Compound  Case  Method  Remark  Result
excess Mg atom in non-crystalline Ni60Nb40  geometry-optimized from the largest cavities, site average  DFT-r2SCAN  a learned potential made the glass  Bader charge of Mg (at rest) 1.54 e; Bader volume of Mg (at rest) 5.2 Å³; magnetic moment of Mg (at rest) 0 μB; distance from Mg to its nearest atom (at rest) 2.44 Å
periclase (magnesium monoxide)  oxygen vacancy neighboring a gallium substitutional on magnesium, net charge -1 e  DFT-r2SCAN  leaves out electrons in basins with no nucleus  Bader charge of Mg (mean over 4 atoms 2.3 Å from the defect's centre) 1.65 e; Bader charge of O (mean over 4 atoms 2.6 Å from the defect's centre) -1.63 e; Bader charge of Mg (one atom 3.1 Å from the defect's centre) 1.60 e; Bader charge of O (one atom 3.1 Å from the defect's centre) -1.69 e; Bader charge of Mg (mean over 4 atoms 3.2 Å from the defect's centre) 1.68 e; Bader charge of O (one atom 3.4 Å from the defect's centre) -1.64 e